First-principles data

| compound | case | functional | remark | stable charge with the Fermi level at the VBM of amorphous InGaZn4O7 [e] | stable charge with the Fermi level at the CBM of amorphous InGaZn4O7 [e] |
|---|---|---|---|---|---|
| N substituting for O, with H added, near the a-HfO2/a-InGaZn4O7 interface | z = 6.7 Å into amorphous InGaZn4O7, with z = 0 at interface 1 | HSE06 | one site in one model; shallow levels aren't counted; the passivant doesn't stay bonded at the defect; includes a wider rearrangement of the stack; its depth differs with its charge | 4 | 0.00 |
| missing O atom with N added, near the boundary of amorphous Al2O3 on amorphous InGaZn4O7 | z = 1.9 Å into amorphous Al2O3, with z = 0 at interface 1 | TASK | one site in one model; shallow levels aren't counted; includes a wider rearrangement of the stack | 4 | -1 |